Calculated properties

RPBE run on 6-atom Fe nucleus on a Pt(111) substrate, unreacted adsorbed state (remark: the same calculation in r2SCAN+rVV10 missed its lab check) finished: energy of the heaped or upright form less the flat-lying form = 0.64 eV
r2SCAN+rVV10 on r2SCAN geometries run on single interstitial Ag atom in a-HfSiO4, charge: 0, configurational average over supercells (remark: not checked against measurements; a learned potential made the glass; charge or spin leaves the guest in some cells) finished: barrier to migrate 10 Å from its lowest site = 1.22 eV